Simulation summary

formula & symmetry & case & method & result & experiment \\
\hline
ordered Fe$_{3}$Ge$_{0.5}$Si$_{0.5}$ & P$\bar{6}$m2 & - & DFT-r2SCAN & largest atomic moment 2.60 μB; magnetisation 1.82 T; size of the spin polarisation at Fermi level 23 %; lead of parallel spins over the best other order 65.3 meV per magnetic atom & - \\
Cs$_{2}$Cu$_{3}$O$_{2}$Br & P$\bar{3}$m1 & - & r2SCAN+rVV10 & shear modulus 9 GPa; Young's modulus 23 GPa & - \\
CsLa$_{2}$AgSe$_{4}$ & R3m & - & r2SCAN+rVV10 & volume 32.0 Å³/atom & - \\
La$_{2}$IrSi$_{3}$ & C222$_{1}$ & v$_\text{La}^{0}$, La-rich regime & r2SCAN+rVV10 & formation energy 4.92 eV & - \\
Ho$_{3}$Pt & Pnma & - & DFT-r2SCAN & density 10.70 g/cm³; states at Fermi level 0.91 per eV per atom & - \\
K$_{3}$TaNb$_{2}$O$_{9}$ & Cmm2 & - & r2SCAN for the defects, against the other code's G0W0 band edges & n-type doping limit below G0W0's conduction-band bottom -1.23 eV & - \\
NaBa$_{8}$Al$_{12}$SbO$_{24}$ & Pm$\bar{3}$m & - & DD-r2SCANH with spin-orbit coupling & excess of the least direct gap over the band gap by DD-r2SCANH 0.00 eV & - \\
Na$_{3}$CuTe$_{2}$ & I4$_{1}$32 & - & DFT-HSE06 & theoretical band gap 3.01 eV & - \\
Li$_{8}$Ti$_{12}$B$_{32}$Cl & R$\bar{3}$m & - & DFT-r2SCAN & bulk modulus 101 GPa & - \\
OsIr$_{2}$ & Immm & (010)-oriented surface & r2SCAN+rVV10 & surface energy 3.66 J/m2 & - \\
Mg$_{4}$Ir$_{7}$Ge$_{6}$ & Im$\bar{3}$m & - & DFT-r2SCAN & bulk modulus 177 GPa & - \\
ordered Hg$_{0.55}$Cd$_{0.45}$Te$_{0.2}$S$_{0.8}$ & P$\bar{4}$ & - & r2SCAN+rVV10 & shear modulus 14 GPa; Young's modulus 40 GPa & - \\
Zn$_{2}$InGaO$_{5}$ & P6$_{3}$/mmc & - & DFT-r2SCAN & formation energy -1.83 eV/atom & - \\
LaAcO$_{2}$Te & Cmcm & - & DFT-HSE06 & net magnetic moment 0.00 μB/atom & - \\
TiSn$_{4}$O$_{10}$ & P$\bar{1}$ & - & DFT-HSE06 & theoretical least direct gap 3.70 eV; theoretical band gap with spin-orbit coupling 3.71 eV & - \\
In$_{4}$Al$_{5}$Sb$_{9}$ & I$\bar{4}$m2 & - & r2SCAN+rVV10 & bulk modulus 52 GPa & - \\
NaPaO3 & Pnma & - & DFT-r2SCAN & volume 14.5 Å³/atom & - \\
Ca6Cd2As2S5 & R-3m & - & r2SCAN+rVV10 & theoretical band gap 0.81 eV & - \\
Mn$_{2}$RhAu & P4/nmm & - & DFT-r2SCAN & bulk modulus 139 GPa & - \\
Ca$_{3}$MnN$_{3}$ & P6$_{3}$/m & - & DFT-r2SCAN & density 3.25 g/cm³; energy above competing phases 24 meV/atom; cohesive energy 4.43 eV/atom & - \\
Sc4Nb4F27 & P-1 & - & DFT-r2SCAN & volume 14.2 Å³/atom & - \\
Ir3Si7 & Im-3m & - & DFT-r2SCAN & net magnetic moment 0.00 μB/atom & - \\
lanthanum oxide & P4$_{2}$/nmc & - & DFT-r2SCAN & bulk modulus 116 GPa & La2O3 (A-type hexagonal, P-3m1): bulk modulus = 113 GPa \\
CsPdRh2Te6 & P-31m & - & DFT-r2SCAN & shear modulus 14 GPa; Young's modulus 37 GPa & - \\